Calculated properties

Cu [No. 225], Ir_Cu-H_i pair, 108-site supercell, pair separation 1.74 Å, 4 common host neighbors, H coordinated by 5 Cu by DFT (r2SCAN) -> change in the relaxation volume on pairing 0.4 Å³, largest displacement of a host atom 0.09 Å, Bader charge of Ir -0.63 e, shortest Ir-Cu distance 2.55 Å, displacement of Ir off the lattice site 0.03 Å, Bader charge of H -0.20 e